Calculated properties

* AlCa₃N₃ [P2₁/c], nitrogen self-interstitial (Nᵢ): r2SCAN with HSE06 band edges (remark: further charges may be stable) E(3+/+) - E_VBM 0.42 eV, E_CBM - E(3+/+) 3.22 eV, E(+/0) - E_VBM 1.06 eV, E_CBM - E(+/0) 2.58 eV, E(0/−) - E_VBM 1.36 eV, E_CBM - E(0/−) 2.28 eV
* LiCaYBr6 [P-31c], interstitial H: HSE06 E(+/−) - E_VBM 3.00 eV, E_CBM - E(+/−) 2.21 eV
* Br₇Nb₃S [P3m1], sulfur vacancy (VS): HSE06 (remark: further charges may be stable) E(+/0) - E_VBM 0.46 eV, E_CBM - E(+/0) 1.14 eV
* AuS₂Y [R3̄m], sulfur vacancy (VS): r2SCAN+rVV10 with HSE06 band edges E(2+/0) - E_VBM 0.50 eV, E_CBM - E(2+/0) 2.26 eV
* magnesium orthotitanate [P4₁22], oxygen vacancy (VO), Wyckoff 8d, x = 0.03, y = 0.26, z = 0.75: HSE06 (remark: further charges may be stable) E(2+/+) - E_VBM 3.80 eV, E_CBM - E(2+/+) 1.44 eV, E(+/0) - E_VBM 4.05 eV, E_CBM - E(+/0) 1.18 eV
* Ca₂GeMg₂Si [P4mm], calcium vacancy (VCa), position 1a, x/a = 0, y/b = 0, z/c = 0: HSE06 E(0/−) - E_VBM 0.01 eV, E_CBM - E(0/−) 0.48 eV, E(−/2−) - E_VBM 0.04 eV, E_CBM - E(−/2−) 0.45 eV
* HLaPo [P6̄m2], magnesium dopant on a lanthanum site (MgLa): HSE06 E(+/−) - E_VBM 1.16 eV, E_CBM - E(+/−) 1.07 eV
* rhombohedral aluminum fluoride, chlorine dopant on a fluorine site (ClF): r2SCAN with HSE06 band edges E(2+/+) - E_VBM 0.83 eV, E_CBM - E(2+/+) 9.68 eV, E(+/0) - E_VBM 2.44 eV, E_CBM - E(+/0) 8.07 eV
* Al₂As₃K₃ [P2₁/m], aluminum self-interstitial (Alᵢ): HSE06 E(3+/2+) - E_VBM 0.27 eV, E_CBM - E(3+/2+) 1.81 eV, E(2+/+) - E_VBM 0.49 eV, E_CBM - E(2+/+) 1.60 eV, E(+/0) - E_VBM 1.35 eV, E_CBM - E(+/0) 0.74 eV
* 2H-tungsten diselenide, carbon dopant on a selenium site (CSe): DD-RSH-CAM (remark: further charges may be stable) E(0/−) - E_VBM 0.93 eV, E_CBM - E(0/−) 0.59 eV
* reidite (zirconium silicate) [I4₁/a], silicon-on-zirconium antisite (SiZr): r2SCAN with HSE06 band edges E(3+/2+) - E_VBM 1.01 eV, E_CBM - E(3+/2+) 4.97 eV, E(2+/0) - E_VBM 1.55 eV, E_CBM - E(2+/0) 4.43 eV, E(0/−) - E_VBM 4.50 eV, E_CBM - E(0/−) 1.48 eV
* Cd₃MgTe₄ [P4̄3m], lithium dopant on a magnesium site (LiMg): HSE06 (remark: further charges may be stable) E(+/−) - E_VBM 0.12 eV, E_CBM - E(+/−) 1.87 eV